Within DD-r²SCANH, lithium trivanadate [P2<sub>1</sub>/m, no. 11] is found to have an excess of the smallest direct bandgap over the fundamental bandgap at the DD-r2SCANH level of 0.17 eV.
Within DD-r²SCANH with spin-orbit coupling, NaSb(PO<sub>4</sub>)<sub>2</sub> [C2/m, no. 12] is found to have an excess of the smallest direct bandgap over the fundamental bandgap at the DD-r2SCANH level of 0.23 eV.
delafossite copper gallium oxide was studied in DD-r²SCANH with spin-orbit coupling, where its excess of the smallest direct bandgap over the fundamental bandgap at the DD-r2SCANH level equals 1.31 eV.
Within DD-r²SCANH with spin-orbit coupling, Ba<sub>2</sub>CuO<sub>2</sub>Cl [R-3m, no. 166] is found to have an excess of the smallest direct bandgap over the fundamental bandgap at the DD-r2SCANH level of 0.00 eV.
Rb<sub>3</sub>YF<sub>6</sub> [I4/mmm, no. 139] was studied in DD-r²SCANH with spin-orbit coupling, where its excess of the smallest direct bandgap over the fundamental bandgap at the DD-r2SCANH level equals 0.00 eV.
Rb<sub>2</sub>PtTe<sub>2</sub> [Immm, no. 71] was studied in DD-r²SCANH with spin-orbit coupling, where its excess of the smallest direct bandgap over the fundamental bandgap at the DD-r2SCANH level equals 0.52 eV.
KBaBiWO<sub>6</sub> [F-43m, no. 216] was studied in DD-r²SCANH with spin-orbit coupling, where its excess of the smallest direct bandgap over the fundamental bandgap at the DD-r2SCANH level equals 0.00 eV.
Within DD-r²SCANH with spin-orbit coupling, Hf<sub>3</sub>SnO<sub>8</sub> [P1, no. 1] is found to have an excess of the smallest direct bandgap over the fundamental bandgap at the DD-r2SCANH level of 0.03 eV.
Pb<sub>2</sub>HfTiO<sub>6</sub> [I4mm, no. 107] was studied in DD-r²SCANH with spin-orbit coupling, where its excess of the smallest direct bandgap over the fundamental bandgap at the DD-r2SCANH level equals 0.47 eV.
Within DD-r²SCANH with spin-orbit coupling, SrBi<sub>2</sub>O<sub>6</sub> [P-31m, no. 162] is found to have an excess of the smallest direct bandgap over the fundamental bandgap at the DD-r2SCANH level of 0.11 eV.
Within DD-r²SCANH with spin-orbit coupling, CuZn<sub>2</sub>InSe<sub>4</sub> [I-42m, no. 121] is found to have an excess of the smallest direct bandgap over the fundamental bandgap at the DD-r2SCANH level of 0.00 eV.
Within DD-r²SCANH with spin-orbit coupling, BaYCl<sub>5</sub> [C2/c, no. 15] is found to have an excess of the smallest direct bandgap over the fundamental bandgap at the DD-r2SCANH level of 0.08 eV.
PbLa<sub>2</sub>Te<sub>4</sub> [I-42d, no. 122] was studied in DD-r²SCANH with spin-orbit coupling, where its excess of the smallest direct bandgap over the fundamental bandgap at the DD-r2SCANH level equals 0.01 eV.
wolframite-type magnesium molybdate was studied in DD-r²SCANH with spin-orbit coupling, where its excess of the smallest direct bandgap over the fundamental bandgap at the DD-r2SCANH level equals 0.00 eV.
Within DD-r²SCANH with spin-orbit coupling, Zn3BeS4 [I-42m] is found to have an excess of the smallest direct bandgap over the fundamental bandgap at the DD-r2SCANH level of 0.00 eV.
Within DD-r²SCANH with spin-orbit coupling, NaInS<sub>2</sub> [Pna2<sub>1</sub>, no. 33] is found to have an excess of the smallest direct bandgap over the fundamental bandgap at the DD-r2SCANH level of 0.00 eV.
(C<sub>4</sub>H<sub>4</sub>N<sub>2</sub>)(C<sub>2</sub>I<sub>2</sub>) [P-1, no. 2] was studied in DD-r²SCANH with spin-orbit coupling, where its excess of the smallest direct bandgap over the fundamental bandgap at the DD-r2SCANH level equals 0.14 eV.
Within DD-r²SCANH with spin-orbit coupling, K<sub>3</sub>AsSe<sub>3</sub> [P2<sub>1</sub>3, no. 198] is found to have an excess of the smallest direct bandgap over the fundamental bandgap at the DD-r2SCANH level of 0.01 eV.
Er<sub>4</sub>O<sub>4</sub>S<sub>3</sub> [Amm2, no. 38] was studied in DD-r²SCANH (remark: 4f levels left out), where its excess of the smallest direct bandgap over the fundamental bandgap at the DD-r2SCANH level equals 0.00 eV.
Na<sub>7</sub>Al<sub>2</sub>Sb<sub>5</sub> [P2<sub>1</sub>/m, no. 11] was studied in DD-r²SCANH with spin-orbit coupling, where its excess of the smallest direct bandgap over the fundamental bandgap at the DD-r2SCANH level equals 0.18 eV.
Within DD-r²SCANH with spin-orbit coupling, V<sub>2</sub>MoO<sub>8</sub> [Cmm2, no. 35] is found to have an excess of the smallest direct bandgap over the fundamental bandgap at the DD-r2SCANH level of 0.49 eV.
Within DD-r²SCANH with spin-orbit coupling, Y<sub>2</sub>Ge<sub>3</sub>O<sub>9</sub> [P6<sub>3</sub>/m, no. 176] is found to have an excess of the smallest direct bandgap over the fundamental bandgap at the DD-r2SCANH level of 0.13 eV.